(001) rock-salt lead selenide surface, film thickness 9.3 Å by DFT (PBE) => surface energy γ 0.22 J/m²
(110) B1 scandium monosulfide surface, film thickness 10.9 Å by DFT (PBE) (remark: doubtful: it includes the strain energy of another functional's geometry) => surface energy γ 0.90 J/m²
ordered MoSe1.5Te0.5 [P3m1, no. 156], As_Te defect, 1/4 substitution by PBE+D3(BJ) => lattice parameter a 3.314 Å, c-axis length 12.87 Å, mean dopant–neighbour distance over the 3 closest atoms 2.568 Å, lattice volume change on a per-atom basis -1.718 %
CuSe [P4/nmm], sheet, 2 layers by r²SCAN+D3(BJ) => avg. NN distance rNN 2.411 Å, thickness between the outermost atoms 8.540 Å, mean interlayer d-spacing 5.442 Å